According to BLYP, V5Ge3 (space group I4/mcm) has a spin magnetic moment μ_S on the vanadium atom of 0.00 μB.